When V2SnCaO8 in C2/m is calculated with r2SCAN meta-GGA, the C44 is 50.5 GPa, the C55 is 39.8 GPa, the C66 is 32.4 GPa, the C15 is -21.7 GPa, the C25 is -8.5 GPa and the C35 is -4.2 GPa.

When GaInMg3O6 in R3m is calculated with r2SCAN meta-GGA, the B/G ratio is 2.55, the longitudinal sound velocity is 7.09 km s⁻¹, the shear sound velocity is 3.60 km s⁻¹, the Debye sound velocity vD is 4.03 km s⁻¹, the TD is 528 K and the minimal lattice thermal conductivity (k_min) is 1.5 W/m-K.

When Ca2GeS4 in P21 is calculated with r2SCAN + SOC, the r2SCAN Eg w/ SOC is 2.85 eV.

When C14H11NO3 in P21 is calculated with r2SCAN+rVV10, the C46 is -0.9 GPa.

When SnNa2GeCl6 in R3 is calculated with r2SCAN+rVV10, the density-of-states mass of conduction electrons is 5.0 m₀, the Nc at 300 K is 2.8e+20 cm^-3, the ΔE to next CB is 0.00 eV, the effective mass (holes) is 1.6 m₀, the hole DOS effective mass is 1.5 m₀ and the VB effective density of states at 300 K is 4.8e+19 cm^-3.

We ran r2SCAN meta-GGA on Mo2W5V4 in C2/m and found that its formation energy from the elements is -0.10 eV atom⁻¹.

When bcc Tl is calculated with r2SCAN meta-GGA, the Bader partial charge averaged over Tl sites is 0.00 e.

When Sr2TeCl2 in P-3m1 is calculated with r2SCAN+rVV10, the nearest-neighbour Sr–Cl distance is 2.96 Å and the nearest-neighbour Sr–Te distance is 3.36 Å.

When InHF in C2/m is calculated with r2SCAN+rVV10, the Re(ε) at 633 nm is 2.5 and the imaginary part of the dielectric constant at a wavelength of 633 nm is 4.2.

When MnPdPtO6 in P-31c is calculated with HSE06 hybrid DFT, the theoretical band gap is 1.11 eV.

When Cs2Mo3O12Se in P63 is calculated with r2SCAN meta-GGA, the theoretical minimum direct band gap is 2.89 eV.

We ran r2SCAN meta-GGA on SnAg6Ba12 in Im-3 and found that its formation energy from the elements is -0.26 eV atom⁻¹.

When Ru4Sc3Th in R-3m is calculated with r2SCAN meta-GGA, the Re(ε) at 633 nm is 1.8 and the imaginary part of the dielectric constant at a wavelength of 633 nm is 18.

When CuVTi2 in P4/mmm is calculated with r2SCAN meta-GGA, the average interband ε₂ between 800 and 2500 nm is 35.

We ran r2SCAN meta-GGA on Mg3Au2Zn2 in Cmmm (remark: metallic, and in good metals electrons carry most of the heat) and found that its B/G ratio is 2.44, its longitudinal sound velocity is 3.90 km s⁻¹, its shear sound velocity is 2.01 km s⁻¹, its Debye sound velocity vD is 2.25 km s⁻¹, its TD is 259 K and its minimal lattice thermal conductivity (k_min) is 0.66 W/m-K.

When Cu2Ge2As3P in C2 is calculated with r2SCAN meta-GGA, the modulus of rigidity is 21.6 GPa, the tensile modulus is 59.4 GPa, the Poisson's ratio ν is 0.38, the calculated density is 5.34 g/cc, the modulus of hydrostatic compression is 79.0 GPa and the A^U is 1.7.

We ran r2SCAN+rVV10 on IrCuRb2Cl6 in P-3m1 and found that its 3p orbital population per Cl atom (occupied states) is 5.5 and its band center ε_3p − E_VBM of occupied Cl states is -4.31 eV.

We ran r2SCAN meta-GGA on TiLa3P5 in P63/mcm and found that its La 5d PDOS at EF (states/eV/La atom) is 0.079, its La 4f PDOS at EF (states/eV/La atom) is 0.052, its Ti 3d PDOS at EF (states/eV/Ti atom) is 0.22 and its P 3p PDOS at EF (states/eV/P atom) is 0.29.

When In3ZnMg4 in P4/mmm is calculated with r2SCAN meta-GGA, the interband contribution to ε2 at 0.5 eV is 56, the interband contribution to ε2 at 0.75 eV is 15, the interband contribution to ε2 at 1 eV is 12, the interband contribution to ε2 at 1.25 eV is 40, the interband contribution to ε2 at 1.5 eV is 20 and the interband contribution to ε2 at 2 eV is 27.

When TmAuSn in F-43m is calculated with r2SCAN meta-GGA, the Bader partial charge averaged over Tm sites is 1.70 e, the Bader partial charge averaged over Au sites is -1.57 e and the Bader partial charge averaged over Sn sites is -0.13 e.

When Mo2Ga2C in P63/mmc is calculated with r2SCAN meta-GGA, the Bader partial charge averaged over Mo sites is 0.79 e, the Bader partial charge averaged over Ga sites is -0.06 e and the Bader partial charge averaged over C sites is -1.47 e.

We ran r2SCAN meta-GGA on Bi3Ti13 in Amm2 and found that its Bader partial charge averaged over Ti sites is 0.32 e and its Bader partial charge averaged over Bi sites is -1.40 e.

When Sn3Rh9Y3As2 in P-62m is calculated with r2SCAN meta-GGA, the C11 is 249 GPa, the C12 is 104 GPa, the C13 is 126 GPa, the C33 is 254 GPa and the C44 is 68.9 GPa.

We ran r2SCAN meta-GGA on Zr6AsS2 in Pnnm and found that its average QTAIM atomic volume of Zr is 17.9 Å3, its average QTAIM atomic volume of As is 23.6 Å3 and its average QTAIM atomic volume of S is 21.0 Å3.

When Zn2BaP2 in I4/mmm is calculated with r2SCAN meta-GGA, the magnitude of e²qQ/h at the Zn site is 0.919 MHz, the highest ν_NQR(Zn) is 0.276 MHz, the EFG tensor eigenvalue Vzz for P is -0.53 ×10²¹ V/m² and the asymmetry parameter η of the P EFG tensor is 0.00.

When Rb2SrC2O6 in R-3m is calculated with r2SCAN + SOC, the spin splitting of the valence band is 0.00 meV, the VB spin-splitting coefficient α is 0.00 eV Å, the spin splitting ΔCB is 0.00 meV and the coefficient α of the linear-in-k spin splitting in the conduction band is 0.00 eV Å.

When CuZr2Sc in P4mm is calculated with r2SCAN meta-GGA (remark: metallic, and in good metals electrons carry most of the heat), the B/G ratio is 2.01, the longitudinal sound velocity is 5.00 km s⁻¹, the shear sound velocity is 2.73 km s⁻¹, the Debye sound velocity vD is 3.05 km s⁻¹, the TD is 332 K and the minimal lattice thermal conductivity (k_min) is 0.78 W/m-K.

We ran r2SCAN+rVV10 on NaH2SeI in Pmma and found that its effective mass of electrons is 0.35 m₀.

When Ta2Ba5O9Cl2 in P63/mmc is calculated with r2SCAN shifted to the HSE06 gap, the n∞ is 1.82, the ε_inf is 3.31, the optical constant n at 589 nm is 1.85, the Δn(λ → ∞) is 0.010, the birefringence at 589 nm is 0.013 and the Abbe no. is 39.

We ran HSE06 hybrid DFT on MgMnVP2O8F2 in P-1 and found that its highest Mn on-site moment magnitude within atom-centered spheres is 4.19 μB and its highest V on-site moment magnitude within atom-centered spheres is 0.82 μB.

When SmTiO3Cl in C2/m is calculated with r2SCAN shifted to the HSE06 gap, the n∞ is 2.01, the ε_inf is 4.06, the optical constant n at 589 nm is 2.06, the Δn(λ → ∞) is 0.040, the birefringence at 589 nm is 0.046 and the Abbe no. is 31.

When TaNpKO6 in Imma is calculated with r2SCAN meta-GGA, the E_hull is 61 meV atom⁻¹, the cohesive energy of the solid is 6.27 eV atom⁻¹, the calculated density is 5.99 g/cc and the formation energy with SOC is -2.948 eV atom⁻¹.